First-principles data

Calculations on the neutral platinum vacancy ($\mathrm{V_{Pt}}$) (next to 4 Mo and 8 W) in W$_3$Mo$_3$Pt$_2$ in P$\bar{4}$m2, tetragonal (supercell size: 32 atoms) with MS1 yield a density of states within about 0.4 eV of the Fermi energy of 0.837 states/eV per atom.